DFT results

We ran PBEsol ΔSCF on r2SCAN+rVV10 geometries on a surface Ta atom (bonded to 5 N, and to N of the adsorbate; 0.6 Å below the adsorbate-free surface's top heavy atom) beside reacted N2O (split into N2 (on Ta) and O (on Ta)) on clean, distorted cubic TaN(100) surface (0.65 nm⁻² coverage) (remark: its lab check passed, but had no case like this; the thin slab distorts; the surface is metastable, as it has a lower form; the slab is probably too thin, so it may be 0.4 eV off; its calibration, in a metal, may not carry over; other products may be lower) and found that its core-level Ta 4f7/2 binding energy (from the Fermi level, calibrated to one measured line) is 23.67 eV.